We ran DD-RSH-CAM on interstitial As in zinc-blende GaP in F-43m and found that its d_min(As–P), q = 0 is 2.31 Å and its d_min(As–Ga), q = -1 is 2.29 Å.
When As in an interstitial position in zinc blende aluminium phosphide in F-43m, no. 216 is calculated with DD-RSH-CAM (remark: the guest may have taken a host atom's site), the d_min(As–P), q = +3 is 2.34 Å.